Simulation summary

We ran HSE12s on orthorhombic HfPd<sub>5</sub> (#65) and found that its calculated band gap is 0.00 eV.

We ran r²SCAN on Mg2LaPt2 (I4/mmm) and found that its resistivity from phonons at 300 K (in the basal plane) is 15.61 μΩ cm, its resistivity from phonons at 300 K (along c) is 10.85 μΩ cm, its electron-phonon coupling constant λ is 0.305 and its electrons' mean free path at 300 K is 11.25 nm.

When rhombohedral ZnGeSe<sub>3</sub> (#148) is calculated with optB86b-vdW, the density of states within about 0.4 eV of the Fermi level is 0.234 states/eV per atom.

We ran PET-MAD-S 1.6 (machine-learned potential) on trigonal BeZn<sub>5</sub>Se<sub>6</sub> (#156) and found that its bulk modulus is 62 GPa.

We ran r²SCAN-L on rhombohedral InAl<sub>3</sub>P<sub>2</sub>As<sub>2</sub> (#160) (+2% biaxial strain in the (0001) plane) and found that its calculated smallest direct gap is 1.772 eV.

When zinc-blende BP (F-43m) is calculated with DD-PBE0, the calculated band gap is 1.83 eV. Measurements on it find a band gap of 2.1 eV (indirect).

When triclinic RbCdIrBrCl<sub>5</sub> (#1) is calculated with r²SCAN (remark: doubtful), the hole mass (harmonic mean over directions) is 2.680 m_e.

When tetragonal Cu<sub>2</sub>AgZn (#99) is calculated with r²SCAN, the resistivity times mean free path, ρλ (in the basal plane) is 7.174 10⁻¹⁶ Ω m² and the resistivity times mean free path, ρλ (along c) is 8.004 10⁻¹⁶ Ω m².